First-principles data

At the r²SCAN+rVV10 level, YAgCdCl6 (space group No. 163) shows a m_h (∥ ab) of 3.1 m_0 and a hole mass parallel to the c-axis of 2.2 m_0.
According to DFT (r2SCAN), Rb2SeO4 (space group No. 62) has a hole effective mass along a of 7.8 m_0, a b-axis hole effective mass of 12 m_0 and a hole mass parallel to the c-axis of 19 m_0.
At the r²SCAN+rVV10 level, NH4SbCl6 (space group No. 15) shows an effective mass of holes in a direction inclined at 7° to [101] of 5.2 m_0, an effective mass of holes in a direction inclined at 7° to [10−1] of 6.8 m_0 and a b-axis hole effective mass of 9.5 m_0.
According to r²SCAN+rVV10, C20H42S2 (space group No. 2) has a hole effective mass at 15° from the b axis of 3.2 m_0 and a valence-band hole effective mass at an angle of 15° to the reciprocal axis a* of 4.7 m_0.
According to DFT (r2SCAN), kappa-Na2Si2O5 has a hole effective mass along a of 6.8 m_0, a hole mass parallel to the c-axis of 8.6 m_0 and a b-axis hole effective mass of 11 m_0.
At the r²SCAN+rVV10 level, KTl2BiBr6 (space group No. 146) shows a m_h (∥ ab) of 2.8 m_0 and a hole mass parallel to the c-axis of 11 m_0.
At the DFT (r2SCAN) level, ordered Ba0.75Ca0.25O (space group No. 38) shows a hole effective mass along a of 0.39 m_0, a b-axis hole effective mass of 5.0 m_0 and a hole mass parallel to the c-axis of 5.1 m_0.
According to r²SCAN+rVV10, C9H8Br2O3 (space group P21) has a b-axis hole effective mass of 2.0 m_0, a hole effective mass at 5 degrees from the crystallographic a direction of 7.6 m_0 and a hole effective mass at 5° from the c* axis of 14 m_0.